r2SCAN meta-GGA predicts that Nb2CoIr9 [P4/mmm] has an electronic DOS at the Fermi energy of 0.59 per eV per atom.
r2SCAN meta-GGA predicts that La2Ag4In5 [Immm, no. 71] has an electronic DOS at the Fermi energy of 0.39 per eV per atom.
r2SCAN meta-GGA gives Ta4Nb3Mo2 [P-1] an electronic DOS at the Fermi energy of 1.02 per eV per atom.
r²SCAN+U predicts that Pu2ClF4 [R-3m, no. 166] has an electronic DOS at the Fermi energy of 1.05 per eV per atom.
r2SCAN meta-GGA predicts that Zr6AgAu [Pm-3] has an electronic DOS at the Fermi energy of 1.13 per eV per atom.
r2SCAN meta-GGA gives Ta4NiP [I422] an electronic DOS at the Fermi energy of 0.50 per eV per atom.
r2SCAN meta-GGA gives LaNiPdSnSb [P4/nmm] an electronic DOS at the Fermi energy of 0.40 per eV per atom.
r2SCAN meta-GGA predicts that Ca3Au3Zn8 [Immm, no. 71] has an electronic DOS at the Fermi energy of 0.41 per eV per atom.
r2SCAN meta-GGA predicts that Li3TiPt4 [I4/mmm, no. 139] has an electronic DOS at the Fermi energy of 0.22 per eV per atom.
r2SCAN meta-GGA predicts that Ba2RhPd3Sn4 [P-4m2, no. 115] has an electronic DOS at the Fermi energy of 0.57 per eV per atom.
r²SCAN+rVV10 predicts that Rb2Po5 [C2/m, no. 12] has an electronic DOS at the Fermi energy of 0.062 per eV per atom.
r2SCAN meta-GGA predicts that La2Pd3AuAs4 [P-4m2] has an electronic DOS at the Fermi energy of 0.35 per eV per atom.